DFT results

intermetallic RhCo4Ga5 in P4/mmm, (110) face, t_film = 6.1 Å by HISS -> computed band gap 0.00 eV
intermetallic NiCuZnAl in P4mm, (110) face, t_film = 8.2 Å by r2SCAN -> ⟨dNN⟩ 2.439 Å, film thickness t from the outermost nuclear positions 6.302 Å, closest atom–atom distance 2.339 Å
AlB2-type TaB2, (11-20) face, t_film = 9.3 Å by PET-OMat-S (machine-learned potential) -> surface formation energy 2.48 J m-2
Pt5Pd2Zn in Pbam, Mn substituting for Pt (site 3 of 3), 5% Mn by r2SCAN (remark: doubtful) -> net spin magnetization integrated over the cell 6.099 Bohr magnetons
Cs2BaHg2S4 in C2/m by PET-OMAD-S (machine-learned potential) -> Debye temperature from elastic wave velocities 151.9 K
SrMg2Rh in Cmcm, (001) surface, 12.0 Å film by PET-OMAD-S (machine-learned potential) -> surface formation energy 0.77 J m-2
intermetallic YSc4Pd5 in P4/mmm by PBEsol -> V/N 18.1 Å³ per atom
intermetallic Pt2Cu in I4/mmm, (001) face, t_film = 22.3 Å by r²SCAN+SOC -> computed band gap 0.00 eV
L21 GdCu2In, (110) face, t_film = 7.0 Å by PBEsol -> vacuum work function 3.57 eV
HfTi4NbN6 (hafnium titanium niobium nitride) in Pm, neutral V(N) center (next to 1 Nb and 5 Ti), periodic cell with 24 atoms by HISS -> DOS within ~0.4 eV of EF 0.319 states/eV per atom
intermetallic Sr2CaAg3 in P-3m1 by r2SCAN -> lattice parameter a 5.423 Å, c-axis lattice parameter 13.26 Å, D_calc 5.303 g/cc, ⟨dNN⟩ 3.263 Å, closest atom–atom distance 3.242 Å
chalcopyrite ZnGeP2 in I-42d, Sn substituting for Ge, 1 in 16 by MS1 -> computed widest gap in the density of states around EF 1.628 eV, computed HOMO-LUMO gap 1.628 eV [observed: undoped ZnGeP2 (I-42d): band gap = 2.1 eV (single crystal, 300 K)]
intermetallic V6Mo in C2/m, (100) face, t_film = 8.9 Å by PBEsol -> DOS within ~0.2 eV of EF 1.402 states/eV per atom
Zr7C3N4 in Cm, Si(C) center (site 2 of 3), 1 out of 9 by SCAN+rVV10 (remark: doubtful: it includes the strain energy of another functional's geometry) -> substitutional energy 3.59 eV
ordered Cs0.5Na0.5CdSb in P-3m1 by PBEsol -> elastic constant C33 29.12 GPa, elastic constant C44 13.55 GPa, ν (Hill average) 0.251, longitudinal sound velocity vl (polycrystalline) 2.938 km/s, shear sound speed (polycrystalline) 1.694 km/s, Debye temperature from elastic wave velocities 177.3 K
YIrAl4Si2 (yttrium iridium aluminum silicide) in P4/mmm, Ag(Ir) center, 1 out of 4 by MS-PBEl (remark: doubtful: it includes the strain energy of another functional's geometry) -> substitutional energy 3.04 eV
intermetallic Hf2FeIr in P4/mmm by LDA -> DOS within ~0.4 eV of EF 0.709 states/eV per atom, spin polarization P close to the Fermi level 25.88 %, maximum spin magnetic moment on a single atom 0.911 Bohr magnetons
CaRh2B2 (calcium rhodium boride) in Fddd, (010) face, t_film = 4.6 Å by PBEsol -> surface formation energy 1.83 J m-2
Zn2SiO4-V, Cu(Si) center, 1 out of 4 by PBEsol+U -> net spin magnetization integrated over the cell 3.001 Bohr magnetons, maximum spin magnetic moment on a single atom 0.860 Bohr magnetons
intermetallic Zr3Pd2In in P4/mmm, neutral V(Pd) center, relative to the pure elements, supercell of 24 atoms by r2SCAN -> defect formation enthalpy ΔHf 2.31 eV
intermetallic Ag3Pt4 in I4/mmm by r2SCAN -> V/N 16.1 Å³ per atom
InSnSe3 in P-1, (001) surface, 14.4 Å film by r2SCAN -> DOS within ~0.2 eV of EF 0.270 states/eV per atom
TaNb2Mo3 in P4/mmm, Ti substituting for Nb, 1 in 8 by PBEsol -> DOS within ~0.4 eV of EF 0.788 states/eV per atom
FeAsO4 in Pmn21, (100) face, t_film = 11.6 Å by r2SCAN (remark: not the ground state) -> E_vac − E_CBM 6.56 eV